Simulation summary

Formula & Space group & System & Theory & Result \\
\hline
CdI2-type CoO2 & - & two-dimensional (2D) nanosheet, 3 layers & LDA & net magnetic moment μ 0.28 μB per atom \\
BaTiS2O & P4/mmm & - & PBEsol & average volume per atom 18.6 Å³/atom \\
KSbO3 & R-3 & - & r²SCAN & calculated lowest direct band-gap energy E_dir 3.394 eV \\
GaAlS3 & C2/m & - & PBE & lowest zone-center optical phonon frequency (negative if imaginary) -52.97 cm^-1 \\